Simulation summary

With N12, we obtain for CuHg2AlSe4 in I-42m (remark: doubtful: the gap is so narrow that the bands may be crossed or inverted) a calculated lowest direct bandgap of 0.018 eV. Calculations on AgIn5S8 in P-42m with mTASK yield a calculated lowest direct bandgap of 2.190 eV. Calculations on NaZnSeH in R-3m (-0.75% biaxial strain in the (11-20) plane) with PBEsol yield a calculated lowest direct bandgap of 2.045 eV. With r2SCAN+D3(BJ), we obtain for Be6S5O in P31m (+0.8% biaxial strain in the (0001) plane) a calculated lowest direct bandgap of 4.247 eV. Calculations on Cu2CdSiS2Te2 in C2 (-1% uniaxial strain along [001]) with PBEsol yield a calculated lowest direct bandgap of 0.619 eV. With SCAN, we obtain for Cs2CuAuBr6 in I4/mmm a calculated lowest direct bandgap of 0.952 eV. With PBEsol, we obtain for Cs2CaCdBi2 in P-4m2 a calculated lowest direct bandgap of 0.364 eV. Calculations on Li2AlH5 in P4/mmm with r2SCAN yield a calculated lowest direct bandgap of 2.691 eV. With HSE06, we obtain for ordered Ge0.375Si0.625 in R3m a calculated lowest direct bandgap of 1.458 eV. With r2SCAN, we obtain for Na3AlGa2O6 in C2/m a calculated lowest direct bandgap of 4.747 eV. With HSE06, we obtain for In2GaN3 in P3m1 a calculated lowest direct bandgap of 0.962 eV. With HSE06, we obtain for SrCaPCl in P3m1 a calculated lowest direct bandgap of 2.769 eV.